DFT results

Calculations on Sn2NpK3Se6 in No. 12 with r2SCAN+rVV10 yield a calculated band gap with SOC of 0.00 eV. Calculations on Bi3OSe3 in No. 176 with DFT-HSE06 yield a calculated band gap with SOC of 0.00 eV. Calculations on Sn3PtBa in No. 107 with DFT-r2SCAN yield a calculated band gap with SOC of 0.00 eV. With DFT-r2SCAN, we obtain for Au2PdTa in No. 11 a calculated band gap with SOC of 0.00 eV. Calculations on CaIrZn11 in C2/m with DFT-r2SCAN yield a calculated band gap with SOC of 0.00 eV. Calculations on Mg4RhPtSi2 in P-6m2 with DFT-r2SCAN yield a calculated band gap with SOC of 0.00 eV. With DFT-r2SCAN, we obtain for UY3Li4Se8 in No. 166 a calculated band gap with SOC of 0.14 eV. With DFT-r2SCAN, we obtain for SnRh2SrAs in No. 129 a calculated band gap with SOC of 0.00 eV. Calculations on CaPdPtIn2 in P4/nmm with DFT-r2SCAN yield a calculated band gap with SOC of 0.00 eV. Calculations on BiGa4 in No. 74 with DFT-r2SCAN yield a calculated band gap with SOC of 0.00 eV. Calculations on BiSn4SbTe2 in No. 10 with r2SCAN+rVV10 yield a calculated band gap with SOC of 0.00 eV. Calculations on Cu2Te2Se in P-1 with DFT-r2SCAN yield a calculated band gap with SOC of 0.00 eV. With DFT-r2SCAN, we obtain for Ir2NbTa5 in No. 115 a calculated band gap with SOC of 0.00 eV. With r2SCAN+rVV10, we obtain for VHfTe4 in No. 10 a calculated band gap with SOC of 0.00 eV. With DFT-r2SCAN, we obtain for Hf3CBi in No. 63 a calculated band gap with SOC of 0.00 eV. Calculations on ZrAuBa2S5 in No. 36 with DFT-HSE06 yield a calculated band gap with SOC of 0.00 eV.